Simulation summary

1. CdIn2GeN4 (I-42m), (001) surface: r²SCAN+rVV10 (remark: may be polar) E_surf 2.01 J/m²
2. Na3AlF6 (P21/c), (100) surface: r²SCAN+rVV10 E_surf 0.70 J/m²
3. CaGa2SnAs4 (I-42m), (111) surface: r²SCAN+rVV10 (remark: perhaps lowered by a distortion) E_surf 0.67 J/m²
4. BaLaBi (I4/mmm, tetragonal), (0 0 1) facet: r²SCAN+rVV10 E_surf 0.35 J/m²
5. LaNi3In6 (Pmmn, orthorhombic), (0 0 1) facet, spin-restricted: DFT-r2SCAN E_surf 1.02 J/m²
6. CdIn2Pb3 (Cmmm, orthorhombic), (0 1 0) facet: DFT-r2SCAN E_surf 0.38 J/m²
7. AgCuZnSnTe4 (I-4, tetragonal), (1 0 1) facet: r²SCAN+rVV10 E_surf 0.45 J/m²
8. Bi3Te2Se2 (C2/m, monoclinic), (4 0 -1) facet: r²SCAN+rVV10 E_surf 0.31 J/m²
9. MgFe6Ge6 (P6/mmm, hexagonal), (10-11) facet: DFT-r2SCAN E_surf 1.37 J/m²
10. Sc2MgGe2 (P4/mbm, tetragonal), (3 0 1) facet: DFT-r2SCAN E_surf 1.37 J/m²
11. SrCaTiNbO6 (F-43m), (110) surface: DFT-r2SCAN E_surf 1.30 J/m²
12. TiVGaN (P63mc, hexagonal), (20-21) facet: DFT-PBEsol E_surf 1.96 J/m²